When an isolated pair of neutral Ne and Sn atoms (lowest electronic state found) is calculated with scalar-relativistic r2SCAN, the energy of the next electron configuration found above the lowest (2.8 Å apart) is 0.29 eV.
When a free pair of neutral neon and calcium atoms (lowest-lying electronic state obtained) is calculated with scalar-relativistic r2SCAN, the energy of the next electron configuration found above the lowest (1 Å apart) is 0.74 eV and the energy of the next electron configuration found above the lowest (1.1 Å apart) is 0.98 eV.
We ran scalar-relativistic r2SCAN on an isolated pair of neutral V and La atoms (lowest electronic state found) and found that its energy of the next electron configuration found above the lowest (1.1 Å apart) is 0.29 eV, its energy of the next electron configuration found above the lowest (1.2 Å apart) is 0.43 eV, its energy of the next electron configuration found above the lowest (1.3 Å apart) is 0.34 eV, its energy of the next electron configuration found above the lowest (1.4 Å apart) is 0.58 eV, its energy of the next electron configuration found above the lowest (1.5 Å apart) is 0.55 eV and its energy of the next electron configuration found above the lowest (1.6 Å apart) is 0.53 eV.
When a free pair of neutral beryllium and bismuth atoms (lowest-lying electronic state obtained) is calculated with scalar-relativistic r2SCAN, the energy of the next electron configuration found above the lowest (0.6 Å apart) is 0.15 eV, the energy of the next electron configuration found above the lowest (0.7 Å apart) is 0.80 eV, the energy of the next electron configuration found above the lowest (0.8 Å apart) is 0.20 eV, the energy of the next electron configuration found above the lowest (0.9 Å apart) is 0.33 eV, the energy of the next electron configuration found above the lowest (1 Å apart) is 0.65 eV and the energy of the next electron configuration found above the lowest (1.1 Å apart) is 0.74 eV.
When a free pair of neutral antimony and tungsten atoms (lowest-lying electronic state obtained) is calculated with scalar-relativistic r2SCAN, the energy of the next electron configuration found above the lowest (1.8 Å apart) is 0.37 eV and the energy of the next electron configuration found above the lowest (2 Å apart) is 0.94 eV.
We ran scalar-relativistic r2SCAN on a free pair of neutral chlorine and yttrium atoms (lowest-lying electronic state obtained) and found that its energy of the next electron configuration found above the lowest (1.8 Å apart) is 0.51 eV, its energy of the next electron configuration found above the lowest (2 Å apart) is 0.36 eV and its energy of the next electron configuration found above the lowest (2.2 Å apart) is 0.20 eV.
We ran scalar-relativistic r2SCAN on a free pair of neutral vanadium and xenon atoms (lowest-lying electronic state obtained) and found that its energy of the next electron configuration found above the lowest (1.5 Å apart) is 0.64 eV, its energy of the next electron configuration found above the lowest (1.6 Å apart) is 0.50 eV, its energy of the next electron configuration found above the lowest (1.8 Å apart) is 0.44 eV, its energy of the next electron configuration found above the lowest (2 Å apart) is 0.50 eV, its energy of the next electron configuration found above the lowest (2.2 Å apart) is 0.45 eV and its energy of the next electron configuration found above the lowest (2.4 Å apart) is 0.30 eV.
When an isolated pair of neutral Cr and Au atoms (lowest electronic state found) is calculated with scalar-relativistic r2SCAN, the energy of the next electron configuration found above the lowest (1.3 Å apart) is 0.31 eV and the energy of the next electron configuration found above the lowest (1.4 Å apart) is 0.64 eV.
We ran scalar-relativistic r2SCAN on an isolated pair of neutral V and Te atoms (lowest electronic state found) and found that its energy of the next electron configuration found above the lowest (2 Å apart) is 0.49 eV and its energy of the next electron configuration found above the lowest (2.2 Å apart) is 0.40 eV.
We ran scalar-relativistic r2SCAN on an isolated pair of neutral Li and Na atoms (lowest electronic state found) and found that its energy of the next electron configuration found above the lowest (1.1 Å apart) is 0.90 eV, its energy of the next electron configuration found above the lowest (1.2 Å apart) is 0.83 eV, its energy of the next electron configuration found above the lowest (1.3 Å apart) is 0.79 eV, its energy of the next electron configuration found above the lowest (1.4 Å apart) is 0.78 eV, its energy of the next electron configuration found above the lowest (1.5 Å apart) is 0.79 eV and its energy of the next electron configuration found above the lowest (1.6 Å apart) is 0.82 eV.
When a free pair of neutral silicon and yttrium atoms (lowest-lying electronic state obtained) is calculated with scalar-relativistic r2SCAN, the energy of the next electron configuration found above the lowest (1.2 Å apart) is 0.15 eV, the energy of the next electron configuration found above the lowest (1.3 Å apart) is 0.31 eV, the energy of the next electron configuration found above the lowest (1.4 Å apart) is 0.64 eV, the energy of the next electron configuration found above the lowest (1.5 Å apart) is 0.88 eV, the energy of the next electron configuration found above the lowest (2 Å apart) is 0.68 eV and the energy of the next electron configuration found above the lowest (2.2 Å apart) is 0.20 eV.
We ran scalar-relativistic r2SCAN on a free pair of neutral nitrogen and iron atoms (lowest-lying electronic state obtained) and found that its energy of the next electron configuration found above the lowest (0.4 Å apart) is 0.25 eV, its energy of the next electron configuration found above the lowest (0.45 Å apart) is 0.42 eV, its energy of the next electron configuration found above the lowest (0.5 Å apart) is 0.20 eV, its energy of the next electron configuration found above the lowest (0.6 Å apart) is 0.98 eV, its energy of the next electron configuration found above the lowest (1.1 Å apart) is 0.79 eV and its energy of the next electron configuration found above the lowest (1.2 Å apart) is 0.25 eV.
We ran scalar-relativistic r2SCAN on a free pair of neutral copper and yttrium atoms (lowest-lying electronic state obtained) and found that its energy of the next electron configuration found above the lowest (0.25 Å apart) is 0.45 eV, its energy of the next electron configuration found above the lowest (0.5 Å apart) is 0.59 eV, its energy of the next electron configuration found above the lowest (0.6 Å apart) is 0.19 eV, its energy of the next electron configuration found above the lowest (0.7 Å apart) is 0.34 eV, its energy of the next electron configuration found above the lowest (0.8 Å apart) is 0.68 eV and its energy of the next electron configuration found above the lowest (0.9 Å apart) is 0.76 eV.
When a free pair of neutral manganese and ruthenium atoms (lowest-lying electronic state obtained) is calculated with scalar-relativistic r2SCAN, the energy of the next electron configuration found above the lowest (0.45 Å apart) is 0.48 eV, the energy of the next electron configuration found above the lowest (0.5 Å apart) is 0.41 eV, the energy of the next electron configuration found above the lowest (0.6 Å apart) is 0.25 eV, the energy of the next electron configuration found above the lowest (0.7 Å apart) is 0.09 eV, the energy of the next electron configuration found above the lowest (0.8 Å apart) is 0.29 eV and the energy of the next electron configuration found above the lowest (0.9 Å apart) is 0.09 eV.
When an isolated pair of neutral Al atoms (lowest electronic state found) is calculated with scalar-relativistic r2SCAN, the energy of the next electron configuration found above the lowest (1.2 Å apart) is 0.22 eV, the energy of the next electron configuration found above the lowest (1.3 Å apart) is 0.02 eV, the energy of the next electron configuration found above the lowest (1.4 Å apart) is 0.28 eV, the energy of the next electron configuration found above the lowest (1.5 Å apart) is 0.56 eV, the energy of the next electron configuration found above the lowest (1.6 Å apart) is 0.85 eV and the energy of the next electron configuration found above the lowest (2.2 Å apart) is 0.75 eV.
When a free pair of neutral zinc and gallium atoms (lowest-lying electronic state obtained) is calculated with scalar-relativistic r2SCAN, the energy of the next electron configuration found above the lowest (2.2 Å apart) is 0.92 eV and the energy of the next electron configuration found above the lowest (2.4 Å apart) is 0.64 eV.
We ran scalar-relativistic r2SCAN on a free pair of neutral strontium and niobium atoms (lowest-lying electronic state obtained) and found that its energy of the next electron configuration found above the lowest (1.1 Å apart) is 0.16 eV, its energy of the next electron configuration found above the lowest (1.2 Å apart) is 0.49 eV, its energy of the next electron configuration found above the lowest (1.3 Å apart) is 0.50 eV, its energy of the next electron configuration found above the lowest (1.4 Å apart) is 0.11 eV, its energy of the next electron configuration found above the lowest (1.5 Å apart) is 0.21 eV and its energy of the next electron configuration found above the lowest (1.6 Å apart) is 0.44 eV.
When a free pair of neutral oxygen and lanthanum atoms (lowest-lying electronic state obtained) is calculated with scalar-relativistic r2SCAN, the energy of the next electron configuration found above the lowest (0.25 Å apart) is 0.87 eV, the energy of the next electron configuration found above the lowest (0.4 Å apart) is 0.08 eV, the energy of the next electron configuration found above the lowest (0.45 Å apart) is 0.91 eV, the energy of the next electron configuration found above the lowest (0.5 Å apart) is 0.04 eV, the energy of the next electron configuration found above the lowest (0.6 Å apart) is 0.17 eV and the energy of the next electron configuration found above the lowest (0.8 Å apart) is 0.24 eV.
When a free pair of neutral beryllium and rubidium atoms (lowest-lying electronic state obtained) is calculated with scalar-relativistic r2SCAN, the energy of the next electron configuration found above the lowest (2.6 Å apart) is 0.10 eV, the energy of the next electron configuration found above the lowest (2.8 Å apart) is 0.11 eV and the energy of the next electron configuration found above the lowest (3 Å apart) is 0.29 eV.
When a free pair of neutral hydrogen and arsenic atoms (lowest-lying electronic state obtained) is calculated with scalar-relativistic r2SCAN, the energy of the next electron configuration found above the lowest (0.25 Å apart) is 0.85 eV, the energy of the next electron configuration found above the lowest (0.3 Å apart) is 0.88 eV and the energy of the next electron configuration found above the lowest (0.35 Å apart) is 0.93 eV.
When a free pair of neutral strontium and tungsten atoms (lowest-lying electronic state obtained) is calculated with scalar-relativistic r2SCAN, the energy of the next electron configuration found above the lowest (1.5 Å apart) is 0.37 eV, the energy of the next electron configuration found above the lowest (1.6 Å apart) is 0.68 eV, the energy of the next electron configuration found above the lowest (1.8 Å apart) is 0.62 eV, the energy of the next electron configuration found above the lowest (2 Å apart) is 0.08 eV, the energy of the next electron configuration found above the lowest (2.2 Å apart) is 0.35 eV and the energy of the next electron configuration found above the lowest (2.4 Å apart) is 0.14 eV.
When a free pair of neutral rubidium and tin atoms (lowest-lying electronic state obtained) is calculated with scalar-relativistic r2SCAN, the energy of the next electron configuration found above the lowest (0.8 Å apart) is 0.54 eV, the energy of the next electron configuration found above the lowest (0.9 Å apart) is 0.87 eV, the energy of the next electron configuration found above the lowest (1.6 Å apart) is 0.98 eV, the energy of the next electron configuration found above the lowest (1.8 Å apart) is 0.87 eV, the energy of the next electron configuration found above the lowest (2 Å apart) is 0.65 eV and the energy of the next electron configuration found above the lowest (2.2 Å apart) is 0.22 eV.
We ran scalar-relativistic r2SCAN on a free pair of neutral magnesium and titanium atoms (lowest-lying electronic state obtained) and found that its energy of the next electron configuration found above the lowest (0.9 Å apart) is 0.26 eV, its energy of the next electron configuration found above the lowest (1 Å apart) is 0.96 eV, its energy of the next electron configuration found above the lowest (1.1 Å apart) is 0.85 eV, its energy of the next electron configuration found above the lowest (1.2 Å apart) is 0.57 eV, its energy of the next electron configuration found above the lowest (1.3 Å apart) is 0.37 eV and its energy of the next electron configuration found above the lowest (1.4 Å apart) is 0.19 eV.
We ran scalar-relativistic r2SCAN on a free pair of neutral germanium and cadmium atoms (lowest-lying electronic state obtained) and found that its energy of the next electron configuration found above the lowest (1.3 Å apart) is 0.92 eV.
We ran scalar-relativistic r2SCAN on a free pair of neutral boron and xenon atoms (lowest-lying electronic state obtained) and found that its energy of the next electron configuration found above the lowest (1.3 Å apart) is 0.42 eV, its energy of the next electron configuration found above the lowest (1.4 Å apart) is 0.40 eV, its energy of the next electron configuration found above the lowest (1.5 Å apart) is 0.34 eV, its energy of the next electron configuration found above the lowest (1.6 Å apart) is 0.22 eV, its energy of the next electron configuration found above the lowest (1.8 Å apart) is 0.20 eV and its energy of the next electron configuration found above the lowest (2 Å apart) is 0.75 eV.
When a free pair of neutral potassium and iodine atoms (lowest-lying electronic state obtained) is calculated with scalar-relativistic r2SCAN, the energy of the next electron configuration found above the lowest (1.6 Å apart) is 0.83 eV.
We ran scalar-relativistic r2SCAN on an isolated pair of neutral Mn and Ni atoms (lowest electronic state found) and found that its energy of the next electron configuration found above the lowest (2 Å apart) is 0.13 eV.
We ran scalar-relativistic r2SCAN on a free pair of neutral niobium and iridium atoms (lowest-lying electronic state obtained) and found that its energy of the next electron configuration found above the lowest (1.4 Å apart) is 0.27 eV, its energy of the next electron configuration found above the lowest (1.5 Å apart) is 0.29 eV, its energy of the next electron configuration found above the lowest (1.6 Å apart) is 0.30 eV, its energy of the next electron configuration found above the lowest (1.8 Å apart) is 0.29 eV and its energy of the next electron configuration found above the lowest (2 Å apart) is 0.27 eV.
We ran scalar-relativistic r2SCAN on a free pair of neutral magnesium and argon atoms (lowest-lying electronic state obtained) and found that its energy of the next electron configuration found above the lowest (0.3 Å apart) is 0.02 eV, its energy of the next electron configuration found above the lowest (0.35 Å apart) is 0.21 eV, its energy of the next electron configuration found above the lowest (0.4 Å apart) is 0.48 eV, its energy of the next electron configuration found above the lowest (0.45 Å apart) is 0.44 eV, its energy of the next electron configuration found above the lowest (0.5 Å apart) is 0.20 eV and its energy of the next electron configuration found above the lowest (0.6 Å apart) is 0.47 eV.
When a free pair of neutral tantalum and thallium atoms (lowest-lying electronic state obtained) is calculated with scalar-relativistic r2SCAN, the energy of the next electron configuration found above the lowest (1.8 Å apart) is 0.04 eV, the energy of the next electron configuration found above the lowest (2 Å apart) is 0.11 eV, the energy of the next electron configuration found above the lowest (2.2 Å apart) is 0.23 eV, the energy of the next electron configuration found above the lowest (2.4 Å apart) is 0.02 eV and the energy of the next electron configuration found above the lowest (2.6 Å apart) is 0.14 eV.
When a free pair of neutral titanium and bromine atoms (lowest-lying electronic state obtained) is calculated with scalar-relativistic r2SCAN, the energy of the next electron configuration found above the lowest (2 Å apart) is 0.01 eV and the energy of the next electron configuration found above the lowest (2.2 Å apart) is 0.01 eV.
We ran scalar-relativistic r2SCAN on a free pair of neutral potassium and tantalum atoms (lowest-lying electronic state obtained) and found that its energy of the next electron configuration found above the lowest (0.9 Å apart) is 0.55 eV, its energy of the next electron configuration found above the lowest (1 Å apart) is 0.37 eV, its energy of the next electron configuration found above the lowest (1.1 Å apart) is 0.02 eV, its energy of the next electron configuration found above the lowest (1.2 Å apart) is 0.28 eV, its energy of the next electron configuration found above the lowest (1.3 Å apart) is 0.82 eV and its energy of the next electron configuration found above the lowest (1.4 Å apart) is 0.91 eV.